Simulation summary

Formula  Symmetry  System  Theory  Remark  Result
C4 N1 Nb5  #166  under 2.5 GPa  GGA-PBEsol  -  electronic density of states near the Fermi level (within about 0.2 eV) 0.375 states/eV per atom
PdCu  Pmmn  -  GGA-PBEsol  doubtful: the average over energy may be far from the value at the Fermi level itself, and can even change the other way  electronic density of states near the Fermi level (within about 0.2 eV) 0.664 states/eV per atom
rock-salt NbC  Fm-3m  -  SCAN  -  electronic density of states near the Fermi level (within about 0.2 eV) 0.349 states/eV per atom; Fermi-surface average of v_F 8.511 10⁵ m/s
Hf1 Ta7  #123  -  GGA-PBEsol  -  electronic density of states near the Fermi level (within about 0.2 eV) 1.458 states/eV per atom
C3 Cr2 V2  #12  +0.5% (001) biaxial strain  GGA-PBEsol  -  electronic density of states near the Fermi level (within about 0.2 eV) 0.650 states/eV per atom; strain-induced change in total energy 0.624 meV atom⁻¹; average in-plane normal stress (+ tensile, − compressive) 2.527 GPa
Cu5 Ni1 Ru2  #156  -  vdW-DF-C09  -  electronic density of states near the Fermi level (within about 0.2 eV) 0.836 states/eV per atom
HfPd2In  P4/mmm  +0.75% uniaxial strain along [100]  GGA-PBEsol  -  electronic density of states near the Fermi level (within about 0.2 eV) 0.509 states/eV per atom; Fermi-surface average of v_F 4.076 10⁵ m/s; strain-induced change in total energy 0.283 meV atom⁻¹; uniaxial stress (tension positive) 0.593 GPa
Sc1 Ta5  #65  under 1 GPa  optPBE-vdW  -  electronic density of states near the Fermi level (within about 0.2 eV) 1.391 states/eV per atom; H − H(Cm) -90.29 meV atom⁻¹
Au2 Nb1  #191  -3% (11-20) biaxial strain  vdW-DF3-opt2  -  electronic density of states near the Fermi level (within about 0.2 eV) 0.320 states/eV per atom
Hf2Si  I4/mcm  -  SCAN  -  electronic density of states near the Fermi level (within about 0.2 eV) 0.377 states/eV per atom
Co3 Nb2 Ru1 Si4  #115  under 15 GPa  r²SCAN  -  electronic density of states near the Fermi level (within about 0.2 eV) 0.388 states/eV per atom
Co1 Cu3 Sc4  #123  -  PBEsol+SOC  -  electronic density of states near the Fermi level (within about 0.2 eV) 0.764 states/eV per atom; maximum spin magnetic moment on a single atom 0.618 μ_B; max. abs. orbital moment on a single atom 0.038 μ_B
Co1 Ni2 Ta1  #38  ε_biax = +3% in the (001) plane, all other strains zero  GGA-PBEsol  -  electronic density of states near the Fermi level (within about 0.2 eV) 0.457 states/eV per atom; strain-induced change in total energy 35.65 meV atom⁻¹; average in-plane normal stress (+ tensile, − compressive) 15.23 GPa
Co5 Mo1 Si4  #123  in the unit cell of MoRu5Si4  GGA-PBEsol  -  electronic density of states near the Fermi level (within about 0.2 eV) 0.552 states/eV per atom; spin polarization ratio near the Fermi energy 9.47 %; maximum spin magnetic moment on a single atom 0.821 μ_B
C1 Pb1 Zr3  #63  +0.8% (010) biaxial strain  r²SCAN  -  electronic density of states near the Fermi level (within about 0.2 eV) 0.478 states/eV per atom; strain-induced change in total energy 1.435 meV atom⁻¹; average in-plane normal stress (+ tensile, − compressive) 1.415 GPa
MAX-phase V2GaC  -  -1% (0001) biaxial strain  WC  -  electronic density of states near the Fermi level (within about 0.2 eV) 0.571 states/eV per atom
Mn7 Pt1  #187  in the unit cell of PtNi7  r²SCAN  doubtful  electronic density of states near the Fermi level (within about 0.2 eV) 1.019 states/eV per atom; spin polarization ratio near the Fermi energy 2.98 %; maximum spin magnetic moment on a single atom 2.938 μ_B
Li7 Rh1  #225  shear strain of +2.25% between the [001] and [110] directions  HSE12s  -  electronic density of states near the Fermi level (within about 0.2 eV) 0.344 states/eV per atom
S2 Se3 Sn3 Te1  #8  in the unit cell of W3Se3S2Te  r²SCAN+D3(BJ)  -  electronic density of states near the Fermi level (within about 0.2 eV) 0.319 states/eV per atom
Cu1 Ga1 Mg4  #97  under 6 GPa  WC  -  electronic density of states near the Fermi level (within about 0.2 eV) 0.350 states/eV per atom
L10 VPt  -  -  LDA (VWN)  -  electronic density of states near the Fermi level (within about 0.2 eV) 0.722 states/eV per atom; Fermi-surface average of v_F 4.460 10⁵ m/s
Co2Pd2Cu3  Imm2  -  r²SCAN  -  electronic density of states near the Fermi level (within about 0.2 eV) 0.649 states/eV per atom; spin polarization ratio near the Fermi energy -54.53 %; maximum spin magnetic moment on a single atom 2.161 μ_B
Al1 Cd1 Pd2 Sr1  #119  -  TM  -  electronic density of states near the Fermi level (within about 0.2 eV) 0.446 states/eV per atom
Al1 Au1 Sr2  #160  -  MS-PBEl  -  electronic density of states near the Fermi level (within about 0.2 eV) 0.845 states/eV per atom; Fermi-surface average of v_F 3.847 10⁵ m/s